First-principles data

At the ωB97M-V//r²SCAN+rVV10 level, the reaction GeH4(g) + H* → GeH3* + H2(g) (exchange with a surface group; the molecule's Ge atom gives one of its own H atoms to the leaving group, and takes the surface's) at a surface Si atom on H-terminated Si₀.₅Ge₀.₅(001)-(2×1), pseudomorphically strained to Si (−2.0%) (in-plane supercell area 2.36 nm²) (remark: not checked against measurements; a lower path may exist; one random arrangement of the alloy) shows an E_a from the adsorbed state of 2.26 eV, a transition-state energy relative to the separated reactants of 1.98 eV, a backward barrier from the adsorbed products of 2.30 eV and an overall kinetic barrier for reaction and desorption (largest cumulative climb between any state and a later one) of 2.26 eV. At the transition-state theory on r²SCAN+rVV10 level, the reaction SiMe2(NMe2)2 → SiC6H18N2(H)* (in which the surface's O-H bond parts, with what it took from the surface in brackets; SiMe2(NMe2)2 = bis(dimethylamino)dimethylsilane) on Ru(0001) surface covered by disordered RuO₂ with 3.8 OH/nm² (Ru native-oxide model) (10 Pa gas pressure, 1.57 nm² cell) (remark: this method missed its lab check on sticking probabilities; includes a change of the surface's moments; includes a rearrangement of the surface; no saddle was found; one patch of a glass that a learned potential made; the product can fall back, so it assumes a further step that takes 1 s) shows a base-10 logarithm of the per-site net rate in s⁻¹ at 150 °C, assuming no competing reactions of 3.8, a base-10 logarithm of the per-site net rate in s⁻¹ at 250 °C, assuming no competing reactions of 0.3, a base-10 logarithm of the per-site net rate in s⁻¹ at 350 °C, assuming no competing reactions of -2.1 and a base-10 logarithm of the per-site net rate in s⁻¹ at 450 °C, assuming no competing reactions of -3.8. At the optB88-vdW//r²SCAN+rVV10 level, the reaction MoCl5 → MoCl4* + Cl* on clean Pt(111) surface (in-plane cell area 1.07 nm²) (remark: r2SCAN+rVV10 missed its lab check on barriers; its electronic state is in doubt) shows a transition-state energy relative to the separated reactants of -2.35 eV. According to B2GP-PLYP-D3(BJ)//ωB97X-D3(BJ), the polar dissociation of an isolated SF₃Cl molecule to SF₃⁺ and Cl⁻ by electron impact (remark: not checked against measurements) has a thermochemical threshold at 0 K of 7.09 eV. According to r2SCAN, a Sn substitutional on C (SnC) in 4H-SiC (4H polytype, C(h) site, q = 0) has an on-site force constant of Sn along the softest direction of 27.4 eV/Å², a middle eigenvalue of the on-site force-constant matrix of Sn of 28.4 eV/Å² and an on-site spring constant k_max of tin in the direction of greatest stiffness of 28.4 eV/Å². At the ωB97M-V//ωB97X-D3(BJ) level, CF₃⁻ loss from Se(CF₃)₂⁻ to form Se(CF₃) in the gas phase (remark: not checked against measurements) shows a D(0 K) of 1.65 eV. At the LAK level, La on Hf's site in a stack of monoclinic HfO2(001) between TaC(001) electrodes (2.6 Å from the electrode's outer plane at interface 1, at a site bonded to 1 C + 5 O, 7.5×10¹³ per cm²) (remark: one site in one model; includes another atom's leaving its site) shows a Bader charge transfer from defect to electrode, in electrons gained by the electrode of -0.32 and a Q_Bader(La) of 1.96 e. At the scalar-relativistic r²SCAN level, an isolated pair of neutral Rh and Tl atoms (lowest electronic state found) shows an energy of the second-lowest electron configuration found relative to the lowest at r = 1.3 Å of 0.14 eV, an energy of the second-lowest electron configuration found relative to the lowest at r = 1.4 Å of 0.71 eV, an energy of the second-lowest electron configuration found relative to the lowest at r = 1.5 Å of 0.91 eV, an energy of the second-lowest electron configuration found relative to the lowest at r = 1.6 Å of 0.75 eV, an energy of the second-lowest electron configuration found relative to the lowest at r = 1.8 Å of 0.55 eV and an energy of the second-lowest electron configuration found relative to the lowest at r = 2 Å of 0.16 eV. According to r²SCAN+rVV10, a full inhibitor layer of trimethylamine (bound by NMe3 → C3H8N* + ½ H2) on clean Cu(111) surface (in-plane cell area 1.48 nm², areal density of 2.7 molecules/nm²) (remark: the full layer is unfavourable at 200 °C and 100 Pa; this layer may not form) has an E_vac − E_F of 2.96 eV. According to HSE06 on r²SCAN geometries, an In atom (bonded to 6 O; to 5 O without the defect; 3.39 Å from the defect) at interstitial H (charge +1; as a hydroxyl; nearest metals Ga at 2.4 Å, Zn at 2.5 Å, Zn at 2.7 Å, Zn at 2.8 Å and Ga at 2.9 Å) in amorphous InGaZnO4 (remark: such values missed their lab check, which had only other elements; a learned potential made the glass; includes a lasting rearrangement of the glass) has a ¹¹⁵In quadrupole coupling C_Q (eQV_zz/h) of 271 MHz. At the rev-vdW-DF2 on r²SCAN+rVV10 geometries level, the reaction Si-O + HBr → Si-Br + H-O of one molecule with one Si-O bond in amorphous SiO2 (at one 1.61 Å bond picked as typical, with the attacked Si bonded to 4 O, and the leaving O to 2 Si at an angle of 158° to the bond) (remark: not checked against measurements; a learned potential made the glass) shows a pre-reactive complex energy relative to the separated reactants (free molecule and empty glass) of -0.24 eV. According to DD-RSH-CAM, a Br substitutional on N (BrN) in GaN has a d_min(Br–Ga), q = +2 of 2.40 Å and a displacement of Br from the lattice site in charge state +2 of 0.10 Å. According to r2SCAN, In-doped wurtzite AlN with In on 4.17% of cation sites (stress-free, Al₄₆In₂N₄₈ SQS supercell, one configuration, monodomain) (remark: not checked against measurements) has an elastic stiffness coefficient c11 (Voigt notation) of 395 GPa, an elastic stiffness coefficient c12 (Voigt notation) of 136 GPa, an elastic stiffness coefficient c13 (Voigt notation) of 105 GPa, an elastic stiffness coefficient c33 (Voigt notation) of 378 GPa and an elastic stiffness coefficient c44 (Voigt notation) of 118 GPa. According to HSE06, single hydrogen atom at an oxygen vacancy site in amorphous In-Ga-Zn oxide, cation ratio In:Ga:Zn = 10:1:1 (averaged over 3 sites with In2Ga1 surroundings) (remark: a learned potential made the glass; not checked against measurements; the RPA puts such levels lower in energy; leaves out sites that trap nothing; some of its traps are shallow in r2SCAN, and may ionise in a larger cell) has a (−1/+1) defect level below the bottom of the conduction band of -1.07 eV and an E_C − ε(+1/-1) after any downhill hop in each charge state of -1.23 eV. According to r²SCAN+rVV10, the etch step Cl2(g) → 2 Cl (each on 1 Al and 2 Ni) (Cl2 breaking its Cl-Cl bond) on NiAl(110) at zero adsorbate coverage (0.92 nm² slab cell) has a ΔZPE of reaction (separated reactants → product) of 0.03 eV. At the r²SCAN+rVV10 level, a C atom (bonded to 3 H and N; one of 2 alike) of intact adsorbed SiMe3(NMe2) on amorphous HfO₂ surface with F at an areal density of 6.7 atoms/nm² (at a coverage of 0.84/nm²) (remark: one small patch, and a learned potential made the glass; the surface is metastable, as it has a lower form) shows an interatomic distance between bonded C and H atoms of 1.09 Å, an interatomic distance between bonded C and N atoms of 1.49 Å and a height relative to the topmost heavy atom of the surface before adsorption of -0.5 Å. At the r2SCAN level, a C interstitial defect complexed with a substitutional N atom (Cᵢ–N_Si) in Si (charge state -1) (remark: such values missed their lab check; one k-point can split like atoms by about 0.3 eV; the frozen core may make Si's shifts 10 to 20% too large) shows an initial-state Si 2p core-level binding energy shift relative to the pristine crystal for an atom 3.2 Å from the defect center of -0.43 eV, a silicon 2p initial-state core-level shift (CLS) in binding energy with respect to the pristine crystal, for the one atom with the lower value among 2 inequivalent types 3.7 Å from the center of the defect of -0.38 eV, an initial-state Si 2p core-level binding energy shift relative to the pristine crystal for an atom 3.7 Å from the defect center (higher value of 2 inequivalent site types at that distance) of -0.15 eV, an initial-state Si 2p core-level binding energy shift relative to the pristine crystal for an atom 3.8 Å from the defect center of -0.41 eV, an initial-state E_B(defective) − E_B(pristine) for Si 2p, averaged over 2 atoms 4.4 Å from the defect center of -0.40 eV and an initial-state Si 2p core-level binding energy shift relative to the pristine crystal for an atom 4.7 Å from the defect center of -0.32 eV. At the RPBE//r²SCAN+rVV10 level, the etch step *MoO2F + *F → MoO2F2(g) (the Mo is an adatom, and takes F from the terrace) on Mo(110) with a terrace F coverage of 3.6 nm⁻² (1.12 nm² slab cell) (remark: not checked against measurements) shows an energy change on desorption of the gaseous product of 2.22 eV and a desorption energy of the gas-phase product from its most stable adsorbed configuration found of 2.48 eV. At the r2SCAN level, a H interstitial defect complexed with a Si substitutional on As (Hᵢ–Si_As) in GaAs (charge state 0) shows a mean QTAIM charge q(As) of 3 atoms 4.4 Å from the centre of the defect of -0.67 e. At the scalar-relativistic r²SCAN level, a free pair of neutral potassium and tin atoms (lowest-energy electronic state found) shows an energy of the second-lowest electron configuration found relative to the lowest at r = 2.2 Å of 0.18 eV and an energy of the second-lowest electron configuration found relative to the lowest at r = 2.4 Å of 0.66 eV. At the ωB97M-V//ωB97X-D3(BJ) level, dissociative electron capture by gaseous SnH₂(SiH₃) to give SnH(SiH₃) + H⁻ (remark: not checked against measurements) shows a thermochemical threshold at 0 K of 1.38 eV. At the ωB97M-V/SMD//B3LYP-D4 level, the second transition state in the aqueous cleavage of the Sc-O bond of Sc(OH)2(H2O)-OSc(OH)2(H2O) (a cluster model of Sc2O3) by H2O2 (keeping its O-O bond) (3 further explicit waters, etchant at 1 mol/L, a path on which the metal first binds the new group; at this point: H transfer) shows a WBI(Sc–O_leaving) of 0.41, a q_IAO(central Sc) of 1.34 e and a q_IAO(leaving O) of -0.85 e. According to HISS, V_O near the orthorhombic Hf₀.₅Zr₀.₅O₂(100)/amorphous SiO₂ interface (4.4 Å from interface 1 in a-SiO₂, coordinated by 2 Si) (remark: one site in one model; a metastable level in HSE06; not converged with the cell's size; the same calculation in HSE06 missed its lab check) has an E_t − E_V (+2/+1, o-Hf₀.₅Zr₀.₅O₂) of 4.89 eV. At the rev-vdW-DF2 level, the reaction RhH(PF3)4(g) + Al(C2H5)3(g) → RhAl(s) + 4 PF3(g) + 3 C2H4(g) + 2 H2(g) (remark: this method missed its lab check, putting depositions too far uphill) shows a ΔE_el for the reaction of 2.41 eV, a Gibbs free energy of reaction at 200 °C and 1 bar partial pressure of each gas of -2.92 eV, a Gibbs free energy of reaction at 300 °C and 1 bar partial pressure of each gas of -3.88 eV and a Gibbs free energy of reaction at 400 °C and 1 bar partial pressure of each gas of -4.83 eV.